Calculated properties

In$_{2}$AsP (P$\bar{4}$m2), point defect Al$_{\mathrm{i}}$
functional: r²SCAN+rVV10
remark: with one In atom pushed out of its site
volume that one added Al atom takes up: 21.5 Å³